Computed values

| compound | space group | case | theory | regular-solution coefficient of the mixing energy [eV per shared site] | net magnetic spin moment μ_spin [Bohr magnetons per atom] | excess volume over the linear Vegard interpolation between end members [%] |
|---|---|---|---|---|---|---|
| Mg(V0.625Al0.375)2O4 | I4_1/a | disordered solid solution | r2SCAN+U | 0.187 | 0.00 | 0.3 |